First-principles data

DFT (r2SCAN) gives an Ir1 Ru1 Sc1 Zr1(1 1 0) slab (space group No. 216) (9.1 Å film) an average distance from each atom to its closest neighbor of 2.716 angstrom, a film thickness t from the outermost nuclear positions of 7.084 angstrom and a closest atom–atom distance of 2.648 angstrom.
DFT (PBEsol) predicts that Ca1 Mg6 Y2 (space group No. 191) has a formation enthalpy of -0.1 eV/atom.
HISS predicts that Ir2 La6 Rh1 Ru1 (space group No. 146) has a D(E) averaged from about 0.4 eV below to about 0.4 eV above E$_{F}$ of 0.448 states/eV per atom.
HSE06+D3(BJ) gives a neutral Se vacancy (site 5 of 6) in Pt5S3Se6Te (space group P3m1) (45-atom cell) a D(E) averaged from about 0.4 eV below to about 0.4 eV above E$_{F}$ of 0.215 states/eV per atom.
DFT (r2SCAN) gives Sc4GaC2Sb (space group P-6m2) a D(E) averaged from about 0.4 eV below to about 0.4 eV above E$_{F}$ of 0.321 states/eV per atom.
DFT (r2SCAN) gives Ba2 Hf1 O8 Pb4 (space group No. 139) (remark: doubtful: the cell and its end members may not have kept one structure) an alloy formation enthalpy from the Fm$\bar{3}$m parent compounds Ba$_{6}$HfO$_{8}$ and Pb$_{6}$HfO$_{8}$ of -12.72 meV atom⁻¹.
hybrid DFT (HSE06) gives a Ni2 W1(1 1 0) slab (space group No. 71) (4.2 Å film) (remark: doubtful: it includes the strain energy of another functional's geometry) a surface energy γ of 2.5 J/m^2.
WC gives Sb substituting for Co in C15 NbCo2 (space group Fd-3m) (6.25% Sb) a D(E) averaged from about 0.4 eV below to about 0.4 eV above E$_{F}$ of 1.456 states/eV per atom.